First-principles data

When triclinic CdHg$_{35}$O$_{38}$ (space group P1) is calculated with HSE06 hybrid DFT, the average volume per atom is 18.3 Å³ per atom.
When monoclinic Ba$_4$Bi$_2$IrO$_{10}$Rh (space group C2) is calculated with r2SCAN meta-GGA, the average volume per atom is 16.4 Å³ per atom.
We ran r2SCAN meta-GGA on TlY3F10 (space group Fm-3m) and found that its average volume per atom is 13.9 Å³ per atom.
When rhombohedral CdO$_2$Sr (space group R-3m) is calculated with r2SCAN meta-GGA, the average volume per atom is 14.8 Å³ per atom.